Crystal	Theory	d_min(Au-Au) [Å]
symmetrical Σ = 13 (320)[001] tilt boundary in f.c.c. gold	DFT (r2SCAN)	2.65